Calculated properties

Sc2Ta4Al7 (R-3m), (0001) surface, slab: large; DFT (r2SCAN); r2SCAN-calculated hydrogen adsorption energy ΔE_H: -0.57 eV
(110) orthorhombic Ta₄BTe₈ surface (Pbam, no. 55); DFT (r2SCAN); r2SCAN-calculated hydrogen adsorption energy ΔE_H: -0.18 eV; ΔE_ads(CH₃) at the r²SCAN level: 0.42 eV; atomic hydrogen adsorption energy minus CH₃ adsorption energy from the r²SCAN meta-GGA: -0.60 eV
(0001) hexagonal Ni₆ZnGa₅ surface (P6/mmm, no. 191); DFT (r2SCAN); r2SCAN-calculated hydrogen adsorption energy ΔE_H: -0.82 eV; r2SCAN-calculated chlorine adsorption energy ΔE_Cl: -1.31 eV; r2SCAN adsorption energy of H relative to that of Cl: 0.49 eV
(010) orthorhombic TiRuO₄ surface (Cmmm, no. 65); DFT (r2SCAN); r2SCAN-calculated hydrogen adsorption energy ΔE_H: -1.08 eV
Mo3GaSi5 (Fmm2), (010) surface; DFT (r2SCAN); r2SCAN-calculated hydrogen adsorption energy ΔE_H: -0.19 eV
(0001) hexagonal Hf₈Ti₁₆TlC₁₆S₁₂ surface (P6̄m2, no. 187), slab: large; DFT (r2SCAN); r2SCAN-calculated hydrogen adsorption energy ΔE_H: -0.13 eV
(001) monoclinic NiAu₃₁Tl₁₅GeAs₄P₂₈ surface (Pm, no. 6), slab: large; DFT (r2SCAN); r2SCAN-calculated hydrogen adsorption energy ΔE_H: -0.01 eV
(112) tetragonal Mn₆AlSi surface (P4/mmm, no. 123), slab: large; DFT (r2SCAN); r2SCAN-calculated hydrogen adsorption energy ΔE_H: -0.81 eV; r2SCAN-calculated nitrogen adsorption energy ΔE_N: -0.89 eV; r2SCAN adsorption energy of H relative to that of N: 0.08 eV
(001) tetragonal Zr₅CuCd₄ surface (P4/n, no. 85), slab: large; DFT (r2SCAN); r2SCAN-calculated hydrogen adsorption energy ΔE_H: -0.28 eV; ΔE_ads(OH) at the r²SCAN level: -0.39 eV; atomic hydrogen adsorption energy minus OH adsorption energy from the r²SCAN meta-GGA: 0.11 eV
orthorhombic Rb₂Cu₅Te₅ (Cmcm, no. 63), slab: large; DFT (r2SCAN); r2SCAN-calculated hydrogen adsorption energy ΔE_H: 0.14 eV
(001) tetragonal Ta₂Ru₃ surface (I4/mmm, no. 139), slab: large; DFT (r2SCAN); r2SCAN-calculated hydrogen adsorption energy ΔE_H: -0.55 eV
(130) orthorhombic CaNi₂O₄ surface (Cmcm, no. 63); DFT (r2SCAN); r2SCAN-calculated hydrogen adsorption energy ΔE_H: -1.26 eV; r2SCAN-calculated sulfur adsorption energy ΔE_S: 0.19 eV; r2SCAN adsorption energy of H relative to that of S: -1.44 eV
ScNi3Cu2 (R3m), slab: large; DFT (r2SCAN); r2SCAN-calculated hydrogen adsorption energy ΔE_H: -0.84 eV
(001) tetragonal Fe₉Co₂Cu surface (P4/mmm, no. 123), slab: large; DFT (r2SCAN); r2SCAN-calculated hydrogen adsorption energy ΔE_H: -0.32 eV; r2SCAN-calculated nitrogen adsorption energy ΔE_N: -1.46 eV; r2SCAN adsorption energy of H relative to that of N: 1.14 eV
(0001) rhombohedral Ni₈Zn₃Ga₃Sn₁₀ surface (R3m, no. 160), slab: large; DFT (r2SCAN); r2SCAN-calculated hydrogen adsorption energy ΔE_H: 0.05 eV; ΔE_ads(CO) at the r²SCAN level: -0.77 eV; atomic hydrogen adsorption energy minus CO adsorption energy from the r²SCAN meta-GGA: 0.82 eV